Computed values

[r2SCAN (Freysoldt)] 86%-Al AlGaN with Si doping of 10^17.6/cm³ at a growth temperature of 1300 °C and a relative chemical potential Δμ(N) of −1 eV: log₁₀ of the free-electron density ne in cm⁻³ = 17.39, log10 of the concentration of fixed negative charges in cm⁻³ = 16.7, donor supersaturation = -0.313 eV
[r2SCAN (Freysoldt)] 81%-Al AlGaN with Si doping of 10^18/cm³ at a growth temperature of 1050 °C and a relative chemical potential Δμ(N) of −0.3 eV: log₁₀ of the free-electron density ne in cm⁻³ = 16.75, donor supersaturation = 0.217 eV
[r2SCAN (Freysoldt)] 85%-Al AlGaN with Si doping of 10^18/cm³ at a growth temperature of 1300 °C and a relative chemical potential Δμ(N) of −1 eV: log₁₀ of the free-electron density ne in cm⁻³ = 17.76, log10 of the concentration of fixed negative charges in cm⁻³ = 16.83, donor supersaturation = -0.0788 eV
[HSE (32% exact exchange) defect energies with charge neutrality] 10^19.1 cm⁻³ Si in AlGaN with 47% Al, grown at 1300 °C and Δμ(N) = −1.1 eV: log₁₀ of the free-electron density ne in cm⁻³ = 19.04, log₁₀(([V_cat]_free + [V_cat]_bound)/cm⁻³) = 17.73, donor supersaturation = 0.287 eV